rev-vdW-DF2 run on benzotriazole adsorbed on Ru(0001), with a quarter layer of O in hcp hollows (2×2), coverage 0.99 per nm², intact finished: shortest bond from adsorbate N to surface Ru = 2.06 angstrom